Simulation summary

CrFI2 (space group #71); DFT (LDA) (remark: doubtful: it includes the strain energy of another functional's geometry); formation energy: -1.31 eV/atom
Mn4Fe2GeSi (space group #115); MACE-MPA-0 (machine-learned potential); formation energy: -0.21 eV/atom